HfO4Zr [Cmmm], substitutional Bi on the Zr site by r²SCAN with HSE06 band edges (remark: this method missed its lab check on levels) => zero-phonon line for electron capture in charge state +1 3.23 eV, Franck-Condon shift dFC for capture of an electron by a center of charge +1 1.15 eV, mean phonon energy Eph for capture of an electron by the +1 charge state 80 meV, lower limit on the Huang–Rhys factor for electron capture by a center of charge +1 14.5, classical ΔEb for nonradiative electron capture at charge +1 0.94 eV, FWHM at room temperature of the luminescence from electron capture by a centre of charge +1 0.75 eV